First-principles data

anatase TiO2, Al_Ti-Y_Ti pair, charge -1, spin 1/2, about Cs symmetry, nucleus: O with 1 Al at 1.89 Å and 2 Ti at 1.89 to 1.99 Å, 2.64 Å from the atom with the most spin, mean of 2 alike / r2SCAN on HSE06 geometries (remark: this charge is never the stable one; in a test radical the isotropic part was over 25% off the all-electron value) / Fermi contact hyperfine coupling a_iso of ¹⁷O -11.5 MHz / A_dip(¹⁷O) (A∥ = A_iso + 2A_dip) -7.49 MHz
HfO2 [Pca21], F on O's site next to Sr on Hf's site, charge 0, spin 1/2, on the O site with 3 Hf at a mean 2.10 Å, about C1 symmetry, nucleus: O with 1 O at 2.07 Å and 4 Hf at 2.17 to 2.33 Å, 2.07 Å from the atom with the most spin / DD-PBE0 on HSE06 geometries (remark: this charge is never the stable one; the electron may be partly the host's own) / Fermi contact hyperfine coupling a_iso of ¹⁷O -73.6 MHz / A_dip(¹⁷O) (A∥ = A_iso + 2A_dip) -59.3 MHz / ¹⁷O CQ -5.52 MHz / Voronoi atomic spin population ρ 0.359 electrons
monoclinic ZrO2 [P21/c], Mg on Zr's site next to Nb on Zr's site, charge -2, spin 1/2, about C1 symmetry, nucleus: O with 1 Nb at 2.01 Å and 2 Zr at 2.09 to 2.14 Å, 2.01 Å from the atom with the most spin / HSE06 / Fermi contact hyperfine coupling a_iso of ¹⁷O 3.74 MHz / A_dip(¹⁷O) (A∥ = A_iso + 2A_dip) -3.35 MHz / Voronoi atomic spin population ρ 0.027 electrons / PAW-sphere p spin population of the atom 0.001 electrons
θ-Al2O3, Si_Al-Si_Al pair, charge +1, spin 1/2, on the Al site with 4 O at a mean 1.77 Å and the Al site with 4 O at a mean 1.77 Å, about Cs symmetry, nucleus: O with 3 Al at 1.75 to 1.86 Å, 3.1 Å from the atom with the most spin / r2SCAN on HSE06 geometries (remark: this charge is never the stable one; in a test radical the isotropic part was over 25% off the all-electron value) / Fermi contact hyperfine coupling a_iso of ¹⁷O -24.0 MHz / A_dip(¹⁷O) (A∥ = A_iso + 2A_dip) -3.76 MHz
hafnium zirconium oxide HfZrO4 [Pc, #7], Y_Hf defect, polar orthorhombic phase, Hf and Zr in alternate (001) planes, charge +1, spin 1, about C1 symmetry, nucleus: O with 1 Hf at 2.01 Å, 1 Zr at 2.13 Å and 1 Y at 2.40 Å, 2.36 Å from the atom with the most spin / DD-PBE0 on HSE06 geometries (remark: a lower, rearranged state exists; the defect's images may have set the spin's place) / Fermi contact hyperfine coupling a_iso of ¹⁷O -17.0 MHz / A_dip(¹⁷O) (A∥ = A_iso + 2A_dip) -25.5 MHz / ¹⁷O CQ -5.11 MHz / Voronoi atomic spin population ρ 0.318 electrons
beta-Ga2O3 [C2/m, #12], Fe_Ga-Si_Ga pair, charge +1, spin 5/2, on the Ga site with 4 O at a mean 1.84 Å and the Ga site with 6 O at a mean 2.00 Å, about Cs symmetry, nucleus: O with 2 Ga at 1.83 to 1.94 Å and 1 Fe at 1.95 Å, 1.95 Å from the atom with the most spin, mean of 2 alike / PBEsol on HSE06 geometries / Fermi contact hyperfine coupling a_iso of ¹⁷O -13.1 MHz / A_dip(¹⁷O) (A∥ = A_iso + 2A_dip) -2.17 MHz / ¹⁷O CQ 3.99 MHz / Voronoi atomic spin population ρ 0.181 electrons
HfSiO4 [I41/amd], Ni on Hf's site, charge 0, spin 1, about C1 symmetry, nucleus: O with 1 Si at 1.61 Å, 1 Ni at 2.04 Å and 1 Hf at 2.21 Å, 2.04 Å from the atom with the most spin / r2SCAN on HSE06 geometries (remark: in a test radical the isotropic part was over 25% off the all-electron value) / Fermi contact hyperfine coupling a_iso of ¹⁷O -28.0 MHz / A_dip(¹⁷O) (A∥ = A_iso + 2A_dip) -3.75 MHz
α-quartz SiO2, Hf_Si-S_O pair, charge -1, spin 1/2, about C1 symmetry, nucleus: O with 2 Si at 1.61 to 1.62 Å, 3.39 Å from the atom with the most spin / DD-PBE0 on HSE06 geometries (remark: this charge is never the stable one) / Fermi contact hyperfine coupling a_iso of ¹⁷O -12.1 MHz / A_dip(¹⁷O) (A∥ = A_iso + 2A_dip) -1.12 MHz / ¹⁷O CQ -5.49 MHz / Voronoi atomic spin population ρ 0.030 electrons